tetragonal CuMgO2 in I4_1/amd, tetragonal by HSE06 => maximum absolute local magnetic moment on Cu (atomic-sphere integration) 0.70 μB
orthorhombic CeNpPO in Cmc2_1, orthorhombic by r2SCAN+rVV10 => V/N 22.8 A^3/atom
monoclinic SnWF6 in C2/c, monoclinic by r2SCAN+U shifted to the HSE06 gap => refractive index n along [010] at λ = 589 nm 1.74, refractive index (589 nm, 45° from c) 1.76, index of refraction at 589 nm along a principal axis tilted 32° from a 1.84
In2UBr2Cl4 in C2/m by r2SCAN+U => U spin moment magnitude (with SOC) 1.78 μB, total m_s (with SOC) 1.89 μB per formula unit
monoclinic K2Fe(HPO4)(H2PO4)F2 in P2_1, monoclinic by r2SCAN+U => hole effective density of states (Nv) at room temperature 1.5e+20 cm⁻³, energy separation to the next valence band of the same spin 0.01 eV, energy separation between the spin-up and spin-down valence-band maxima 0.13 eV
NiP3O9 in Pccn by r2SCAN+U => theoretical E_g^dir 0.55 eV
rhombohedral Cu2MnCr3O8 in R-3m, rhombohedral by r2SCAN+U => V/N 10.3 A^3/atom
tetragonal NbVRu in P4/nmm, tetragonal by r²SCAN => free-carrier plasma frequency 4.60 eV, rms electron group velocity at E_F 4.09 ×10⁵ m/s, resistivity–mean free path product (ρλ) 10.4 ×10⁻¹⁶ Ω m², smallest principal plasma frequency 2.50 eV, Drude plasma energy (maximum over directions) 5.34 eV, ρλ product along the best axis 7.69 ×10⁻¹⁶ Ω m²
rhombohedral Tl2RaO2 in R-3m, rhombohedral by r2SCAN+rVV10 => O NQCC (absolute value) 0.679 MHz, frequency of the uppermost O NQR line 0.204 MHz
Cs2VH4F10 in P21/c by HSE06 => theoretical E_gap 3.56 eV
LiHgI in Cmcm by r2SCAN+rVV10 shifted to the HSE06 gap => theoretical excess of the optical onset over the energy gap 1.53 eV, absorption threshold for vertical transitions at α = 10 μm⁻¹ 3.43 eV, direct absorption coefficient at 589 nm 0.028 per μm, limiting efficiency of a 0.5-micrometre-thick solar cell based on the direct absorption spectrum 2.2 %
tetragonal Y2PdPt2 in P4/mbm, tetragonal by r²SCAN => E_f -1.12 eV/atom
tetragonal Hf3Co2Pd in P4/mmm, tetragonal by r²SCAN => rigidity modulus 61.7 GPa, elastic modulus 163 GPa, Poisson ratio 0.32, volumetric mass density 12.6 g/cm^3, inverse volume compressibility 152 GPa, A_U 0.07
monoclinic RbTl2IF2 in P2_1/m, monoclinic by r2SCAN+rVV10 => energy separation between the two highest valence bands 0.23 eV
tetragonal YRuSi3 in I4mm, tetragonal by r²SCAN => V/N 16.9 A^3/atom
hexagonal ScCuZn in P-62m, hexagonal by r²SCAN => unscreened intraband plasma energy 4.81 eV, minimum Drude plasma frequency over polarization directions 4.17 eV, lowest plasmon excitation energy 12.99 eV, total solar absorptance of an opaque surface 37 %, light transmittance τ_v of a 10 nm layer 24 %, energy width ΔE of the hyperbolic window 0.00 eV